Formula & System & Theory & Surface energy γ [J/m^2] \\
\hline
β-Na$_{3}$PS$_{4}$ (0 0 1) surface & 13.8 Å thick film & PET-OMat-S+D3(BJ) (machine-learned potential) & 0.49 \\